DFT results

compound	symmetry	system	functional	theoretical band gap [eV]
HfZrIr₆B	F4̄3m	+3% equibiaxial strain in (001), other strain components zero	AM05	0.0
RbPbRhF6	F-43m	-	HSEsol	3.9
Ca₂ScPt₇P₃	I4̄m2	-	vdW-DF-cx	0.0
Mo₂AlN	P6₃/mmc	(112̄0) in-plane biaxial strain of +2%	DFT-r2SCAN	0.0
La₂Pt₄Al₃Si	P4̄m2	-	DFT-HSE06	0.0
La₂Al	Pnma	-	mBEEF	0.0
H₃CdSBr₃	P1	-	HLE16	3.6
Au₃Mg₄	I4/mmm	-	DFT-HSE06	0.0
Rb2CsNbO4	I-42m	-	DFT-HSE06	5.0
La₄Ru₄AlGa	C2	(100) in-plane biaxial strain of +1.2%	DFT-r2SCAN	0.0
NbW₃S₄Se₄	Imm2	+3% [001] uniaxial strain, lateral dimensions fixed	HSE06+D3(BJ)	0.0
RbCuInF₆	P3̄1m	-	PBEsol+DMFT	2.1